Formula; Space group; Case; Theory; Remark; net spin moment [μ_B/atom]; expt.
Mn-Rh-Pt-Ga compound MnRhPtGa; #216; fixed MnRhPtAl cell; r2SCAN-L; -; 1.2; -
cerium silver germanide CeAgGe; #186; -; HSE06; -; 0.3; -
FeGe2; I4/mcm; -2.4% uniaxial strain along [001], other dimensions held; r2SCAN; -; 0.5; -
VFeO3; R3c; -; r2SCAN+rVV10; -; 1.2; VFeO3 (phase not stated): saturation moment per atom 0.03 μB (4.2 K, at 11 kG, weak net moment, vibrating coil magnetometer)
D03 GaFe3; -; -; LDA; -; 1.4; -
SnVSe2Te2; P3m1; -; LAK; -; 0.2; -
potassium cerium iron oxide KCe2FeO6; #148; -; TPSSh; doubtful: the run may have ended in a false, metastable or unconverged electronic or spin state; 0.1; -
CaTiCu2; P4/mmm; -; PBEsol; -; 0.1; -
TiFe2Co2Au; Imm2; -; LDA; doubtful; 1.0; -
Co2Si; P-62m; -; PBEsol+SOC; -; 0.5; -
potassium lutetium iron sulfide KLu2FeS6; #148; -; r2SCAN+rVV10; -; 0.3; -
V3Zr3SiAs2; #189; -; PBEsol+SOC; -; 0.4; -
wolframite-type MoNiO4; -; -3% biaxial strain in (001), no Poisson relaxation; r2SCAN+rVV10; not the ground state; 0.3; -
Zr-V-Mn compound Zr2VMn; #166; -; HSEsol; doubtful: the run may have ended in a false, metastable or unconverged electronic or spin state; 0.0; -
titanium manganese telluride TiMnTe4; #164; -; LDA; -; 0.4; -
MnCu2SiSe4; #121; biaxial ε∥ = +1.6%, (001) plane; LDA; -; 0.6; -